Computed values

* intermetallic Ag2AuGa4 (space group C2/m): PET-OMat-S (machine-learned potential) shear modulus (Hill average) 13.31 GPa, Young's modulus (Hill average) 37.04 GPa, Poisson's ratio (Hill average) 0.391, longitudinal speed of sound in a polycrystal 2.938 km/s, transverse speed of sound in a polycrystal 1.242 km/s, elastic Debye temperature 156.6 K
* VMn4Mo5 (space group P4/mmm): PET-OMat-S (machine-learned potential) shear modulus (Hill average) 65.59 GPa, Young's modulus (Hill average) 177.0 GPa, elastic constant C11 273.4 GPa, elastic constant C12 160.2 GPa, elastic constant C13 150.1 GPa, elastic constant C33 289.6 GPa
* intermetallic PdAuSn6 (space group R-3): PET-OMat-S (machine-learned potential) shear modulus (Hill average) 15.60 GPa, Young's modulus (Hill average) 42.90 GPa, Poisson's ratio (Hill average) 0.375, longitudinal speed of sound in a polycrystal 3.072 km/s, transverse speed of sound in a polycrystal 1.373 km/s, elastic Debye temperature 156.7 K
* hafnium cadmium carbide (Hf4CdC3) (space group P63/mmc): PET-OMAD-S (machine-learned potential) shear modulus (Hill average) 85.55 GPa, Young's modulus (Hill average) 213.9 GPa, elastic constant C11 303.7 GPa, elastic constant C12 89.85 GPa, elastic constant C13 73.60 GPa, elastic constant C33 221.1 GPa
* Pt3ZrO (space group Pm-3m), on the lattice of Ti3ZrO: PBEsol shear modulus (Hill average) 36.84 GPa, Young's modulus (Hill average) 105.3 GPa, elastic constant C11 432.9 GPa, elastic constant C12 157.1 GPa, elastic constant C44 8.40 GPa, Poisson's ratio (Hill average) 0.429
* scandium indium yttrium nitride (Sc2In3YN6) (space group P3m1): r2SCAN shear modulus (Hill average) 111.7 GPa, Young's modulus (Hill average) 280.1 GPa, elastic constant C11 368.8 GPa, elastic constant C12 113.0 GPa, elastic constant C13 95.97 GPa
* scandium zirconium tantalum oxide (ScZrTaO6) (space group P-31c), in the ScTiTaO6 lattice: SevenNet-0 (machine-learned potential) shear modulus (Hill average) 74.42 GPa, Young's modulus (Hill average) 200.3 GPa, elastic constant C11 372.9 GPa, elastic constant C12 226.6 GPa, elastic constant C13 169.0 GPa, elastic constant C33 211.2 GPa
* TaCu2LiSeS3 (space group Imm2): MACE-MPA-0 (machine-learned potential) shear modulus (Hill average) 13.39 GPa, Young's modulus (Hill average) 33.69 GPa, highest zone-centre vibration of the computed cell 413.8 cm⁻¹, energy relative to the Cm order 1.713 meV/atom, Poisson's ratio (Hill average) 0.258, longitudinal speed of sound in a polycrystal 3.133 km/s